DFT results

## interstitial O at the Σ7 (321)[-111] symmetric tilt grain boundary in bcc W, GB area per O atom 0.38 nm², pulled perpendicular to the GB at 0 K with Poisson contraction suppressed, GBs spaced 13 Å apart in a 60-site bicrystal of minimum transverse size 5.5 Å
RPBE results
remark: not checked against measurements
change in the ideal tensile strength from the clean boundary's: -15.4 %

## interstitial H at the Σ5 (310)[001] symmetric tilt grain boundary in bcc Mo, one H atom per 0.31 nm² of boundary, pulled along its normal at 0 K with the lateral lattice held, 52-site bicrystal 5.2 Å across at its narrowest with boundaries 13 Å apart
r2SCAN results
remark: not checked against measurements
change in the ideal tensile strength from the clean boundary's: -12.1 %